Formula & Symmetry & Case & Method & Remark & Result \\
\hline
Si & - & substitutional Au neighboring substitutional Te, charge +1, spin 1, about C3v symmetry, nucleus: Si with 4 Si at 2.32 to 2.36 Å, 3.69 Å from the atom with the most spin, mean of 3 alike & hybrid DFT (HSE06) & the ground state is unsure; the isotropic part lacks core polarization & ²⁹Si a$_{iso}$ 3.18 MHz; silicon-29 dipolar hyperfine coupling constant (A∥ − A$_{iso}$)/2 -0.49 MHz \\
A-La$_{2}$O$_{3}$ & - & F dopant on an O site neighboring an Y dopant on a La site, ground-state configuration in each charge state & DFT (r2SCAN) & not checked against measurements & lowest eigenvalue of the elastic dipole tensor in charge state -1, with the Fermi level at the VBM (positive for lattice expansion) 1.6 eV; intermediate principal value of the force dipole tensor (elastic dipole, positive for dilation of the crystal) in the -1 charge state, E$_{F}$ at the valence band top 6.1 eV; largest principal elastic dipole component, q = -1, Fermi level referenced to and set at the VBM (positive sign for lattice dilation) 7.7 eV \\
a-InZnO (In:Zn = 1:5) & - & O atom (bonded to 2 In and 2 Zn at 1.90 to 2.24 Å), pristine, quenched model 5 & DFT (r2SCAN) & such values missed their lab check; a learned potential made the glass & oxygen-17 quadrupolar coupling C_Q 2.66 MHz; EFG asymmetry parameter η 0.66 \\
freestanding (100)-oriented Hf$_{0.5}$Zr$_{0.5}$O$_{2}$ thin film 6 cation layers thick, cut from the ferroelectric orthorhombic Pca2_1 phase & - & c-axis polar, Hf and Zr planes alternating, (1×2) cell, no adsorbates, 2 In substituted for Hf and 1 O vacancy in each 51 Å² cell, dopants in the cation layer just below the surface at the face of lower vacuum level before doping & r2SCAN+rVV10 & not checked against measurements & mean effective co-ordination number of indium 5.25; average bond length d$_{avg}$ at the In site 2.127 Å; average Bader effective charge of In 1.96 e; In–In NN distance 3.45 Å; minimum distance r$_{min}$ from In to the O vacancy site 1.93 Å; mean bond-vector change far from the dopant atoms 0.02 Å \\
the gas-phase oxidative addition Cu(hfac) + N2H4 → Cu(hfac)(NH2)2 & - & hfac: hexafluoroacetylacetonate & r2SCAN-D4//ωB97X-D3(BJ) & the same calculation in ωB97M-V missed its lab check on transition metals' reaction enthalpies & ΔH of reaction at 298 K -117.5 kJ/mol \\
interstitial chlorine in amorphous indium zinc oxide (In:Zn = 1:3) & - & at a site where it rests at charge -1 as a chloride ion, with Cl bonded to Zn at 2.36 Å, Zn at 2.67 Å, Zn at 2.71 Å, Zn at 2.77 Å, Fermi level at the conduction band minimum, against ½Cl2 & HSE06 (relaxed in HSE06) & a learned potential made the glass; not checked against measurements; one site in one model; a lower form exists; includes a lasting rearrangement of the glass & formation energy of the defect in the -1 charge state -0.13 eV \\
nitrided SiO$_{2}$/4H-SiC (polar faces) & - & C atom (bonded to 4 Si at 1.89 to 1.90 Å; 3.2 Å from the defect's centre; 3.2 Å into the 4H-SiC from the interface at the C face (000-1) of 4H-SiC) at interstitial H (charge +1; 2.3 Å into the 4H-SiC from the interface at the C face (000-1) of 4H-SiC) in a stack & PBEsol ΔSCF on HSE06 geometries & atoms' shifts narrowly missed their lab check; one small model of the interface & ΔE$_{B}$(C 1s) relative to the same atom in the defect-free system 0.24 eV; initial-state C 1s binding energy shift relative to the same atom in the defect-free structure 0.27 eV; screening part of the defect-induced C 1s core-level shift (same atom, with vs. without the defect) -0.03 eV \\
ligand-exchange pathway from Sn(CH$_{3}$)$_{3}$Cl + Al(CH$_{3}$)$_{3}$ to Sn(CH$_{3}$)$_{4}$ + Al(CH$_{3}$)$_{2}$Cl in the gas phase & - & - & r2SCAN-D4//ωB97X-D3(BJ) & not checked against measurements & ΔH of reaction at 298 K -42.2 kJ/mol \\
tetragonal SrTiO3 & I4/mcm & Ru on Ti's site, charge +1, spin 3/2, about C1 symmetry, nucleus: Ti with 6 O at 1.87 to 2.04 Å, 3.93 Å from the atom with the most spin, mean of 3 alike & hybrid DFT (HSE06) & hardly checked against measurements for such a metal; some of the distortion may be the host's own & ⁴⁷Ti principal hyperfine coupling constant (smallest in magnitude) 0.49 MHz; ⁴⁷Ti hyperfine matrix eigenvalue with the second-largest absolute value 0.54 MHz; largest-magnitude principal value of the ⁴⁷Ti hyperfine tensor 0.56 MHz; core-polarization contribution to the ⁴⁷Ti isotropic hyperfine coupling 0.01 MHz \\
N2 adsorbed on Ru(0001) precovered with 3.1 Me-amd per nm² & - & 1.59 nm² cell, Me-amd: N,N'-dimethylacetamidinate & rev-vdW-DF2 & - & nearest surface Ru distance from adsorbate N 1.91 Å; N-N bond length of the adsorbed species 1.14 Å \\
CHCOH adsorbate on the Al/Ru-terminated RuAl(110) facet & - & - & rev-vdW-DF2 & this method missed its lab check & adsorption energy ΔE$_{ads}$ (exothermic negative) -3.42 eV; formation energy w.r.t. CH$_{4}$(g) + H$_{2}$O(g) + H$_{2}$(g) 2.08 eV \\
α-cristobalite SiO$_{2}$(101) slab bearing 4.9 single silanols (≡Si-OH) per square nanometer of surface & - & gain peak (mostly the umbrella of CH3 bonded to Al) in the infrared difference spectrum (after less before, reacting groups only, field normal to the surface, 20 cm-1 line width) of the step O-SiMe3* + AlMe3 → O-AlMe2* + SiMe4 (earlier: SiMe3(NMe2) binds at O-H and loses NMe2 as HNMe2), 1.6 nm² surface cell & r2SCAN+rVV10 & such values missed their lab check in r2SCAN+rVV10; the product may have lower forms & ω$_{harm}$ 1214 1/cm \\
MgO & - & Na dopant on a Mg site neighboring interstitial H, Cs geometry, charge q = 0 & PBEsol at r2SCAN's lattice & - & length of the defect's H-O bond 0.983 Å; H...O separation between the hydrogen of the defect and the closest acceptor it points towards 2.242 Å; length of the defect's Na-H bond 1.798 Å \\
Ge vacancy near the interface between SiO$_{2}$ and relaxed Si$_{0.25}$Ge$_{0.75}$(001) & - & in the Si$_{0.25}$Ge$_{0.75}$, 6.1 Å away from interface 2, site bonded to 3 germanium and 1 silicon atoms & DFT (r2SCAN) & one site in one model; one charge is only metastable; the same calculation in HSE06 missed its lab check & (-3/-4) charge transition level above the VBM of Si$_{0.25}$Ge$_{0.75}$ 0.88 eV \\
(Mg, Ge)-codoped w-GaN with Mg on 16.7% and Ge on 16.7% of cation sites & - & fully relaxed, single Ga$_{32}$Mg$_{8}$Ge$_{8}$N$_{48}$ SQS & HSE06 on r2SCAN+rVV10 geometries & this method missed its lab check & calculated energy band gap (counting any defect levels) 2.52 eV \\
monoclinic HfO$_{2}$ & P2$_{1}$/c & C dopant on an O site neighboring a Ti dopant on a Hf site, charge -1, spin 1/2, on the O site with 4 Hf at a mean 2.20 Å, about C1 symmetry, nucleus: Hf with 6 O at 2.03 to 2.26 Å and 1 C at 2.34 Å, 2.34 Å from the atom with the most spin & DD-PBE0 on HSE06 geometries & this charge is never the stable one & spin density integrated over the atom's Voronoi cell 0.077 electrons \\
amorphous Ru$_{48}$W$_{12}$C$_{40}$ (a-Ru$_{48}$W$_{12}$C$_{40}$) & - & liquid-quenched, without atomic vibrations & PBEsol + Kubo-Greenwood & the same calculation in r2SCAN missed its lab check on glasses; some light atoms bonded to each other; a learned potential made the glass & ρ$_{0}$ 162 micro-ohm cm \\
Ta & Im$\bar{3}$m & P diffusing interstitially, p(PH$_{3}$) = p(H$_{2}$) = 1 bar, assuming a dilute solution and no compound formation & r2SCAN + harmonic transition-state theory & not checked against measurements; beyond the dilute limit, so only a formal value & log10 permeability in atoms/(m·s) at 100 °C 9.3; log10 permeability in atoms/(m·s) at 400 °C 15.7; log10 permeability in atoms/(m·s) at 800 °C 18.8 \\
near-interfacial As-centered dangling bond (back-bond atoms: 2 Ga) in Al2O3-covered, As-terminated GaAs(001) & - & 0.7 Å into the GaAs from interface 1, the upper As-terminated (001) face of GaAs against Al2O3, total charge 0, reaction: As-H → bare As + H on a nearby anion & RPBE & one path at one site in one model; not checked against measurements & E$_{a}$ (forward) 1.51 eV; E$_{a}$,rev 0.28 eV; energy difference between final and initial states, E$_{f}$ − E$_{i}$ 1.23 eV \\
amorphous indium gallium zinc oxide with an atomic ratio of In:Ga:Zn = 5:1:6 & - & In atom (with a share of the trapped electrons; neighbours O at 2.15, 2.17, 2.24 and 2.49 Å; nearest metal Zn at 2.72 Å; 3.1 Å from the defect) at interstitial H (charge -1; as a hydroxyl; nearest metals Zn at 2.4 Å, Zn at 2.4 Å, In at 2.6 Å, In at 2.7 Å and Ga at 3.1 Å) & DFT (r2SCAN) & not checked against measurements; a learned potential made the glass; it may ionize in a larger cell; metals trap two of the electrons, and in HSE06 such forms are almost never as stable as charge +1; without the cell's charged background, about 0.2 eV higher per unit of positive charge; with the core hole its sign may differ & In 1s BE shift (initial state only) vs. mean In BE of the defect-free film 0.05 eV; initial-state chemical shift of the In 1s XPS binding energy from the same atom's defect-free value -0.49 eV \\
amorphous InGaZnO4 of low density (4.75 g/cm³) & - & O atom (of a hydroxyl; neighbours Ga at 1.91 Å (which has 4 O), Zn at 1.93 Å (3 O); H at 0.994 Å; 0.99 Å from the defect) at two interstitial H from a split H2 (charge 0; as one H on metal and a hydroxyl; the metals nearest to either H are Zn at 1.6 Å, Ga at 2.5 Å, Zn at 2.5 Å, Ga at 3.2 Å and In at 3.7 Å) & DFT (r2SCAN) & such values missed their lab check; a learned potential made the glass & oxygen-17 quadrupolar coupling C_Q 6.02 MHz; EFG asymmetry parameter η 0.71 \\
β-Ga2O3 (C2/m) with V on 8.33% of the Ga sites (3.2×10²¹ cm⁻³) & - & periodic array of neutral dopants, site beside 6 O, at the undoped r2SCAN lattice, no spin-orbit coupling & TASK on r2SCAN geometries & not checked against measurements & calculated band center of the lowest spin-majority impurity band in the band gap, measured from the valence band maximum 2.37 eV; calculated minimum energy of the lowest spin-majority impurity band in the band gap, measured from the valence band maximum 2.29 eV; calculated top of the lowest majority-spin impurity band in the gap above the valence band edge 2.43 eV; occupation of the lowest majority-spin impurity-derived band between the VBM and CBM 100 %; share on V of the lowest majority-spin impurity band in the gap 88 %; share of the lowest majority-spin impurity band in the gap residing on V's neighboring atoms 7 % \\
(Be, Si)-codoped w-AlN with Be on 4.17% and Si on 4.17% of cation sites & - & fully relaxed, one Al$_{44}$Be$_{2}$Si$_{2}$N$_{48}$ SQS, uniform switching through the layered hexagonal (P6_3/mmc) structure & r2SCAN+rVV10 & not checked against measurements & ferroelectric switching barrier 241.1 meV per formula unit; ΔE between final and initial polarization states, E$_{final}$ − E$_{initial}$, with dopants kept on their original sites -0.6 meV per formula unit; half the switched polarization along c 136.6 μC cm⁻² \\
alpha-GeSe & Pnma & vanadium (V, which isn't a vacancy) on Ge's site & DD-RSH-CAM & this method missed its lab check & only stable charge state q 0.00 e \\